Formula, Functional, Remark, Result
adsorbed MoBr4 + adsorbed H → adsorbed MoBr3 + adsorbed HBr on Si-terminated tetragonal MoSi2(112), harmonic transition-state theory on optB88-vdW//rev-vdW-DF2, "the same calculation in rev-vdW-DF2 missed its lab check on barriers; only an estimate, as no saddle converged; further bonds break past the saddle", "log₁₀(k_1/s⁻¹), forward step, per site with θ = 1 for each adsorbed reactant, T = 200 °C -1.8; log₁₀(k_1/s⁻¹), forward step, per site with θ = 1 for each adsorbed reactant, T = 300 °C 0.8; log₁₀(k_1/s⁻¹), forward step, per site with θ = 1 for each adsorbed reactant, T = 400 °C 2.6; log10 k_b (s⁻¹ per site, unit coverages) at 300 °C -0.9"
the gas-phase dissociation CBrI3 → CI3 + Br, ωB97M-V//ωB97X-D3(BJ), not checked against measurements, energy required to break the bond at T = 0 K 2.14 eV